{"compound": "SnSi7", "space_group": "R3m", "method": "GFN1-xTB (tight binding)", "volume [Å³ per atom]": 23.0}
{"compound": "GaSb (gallium antimonide)", "space_group": "R-3m", "system": "+2% uniaxial strain along [0001]", "method": "BEEF-vdW", "volume [Å³ per atom]": 31.3}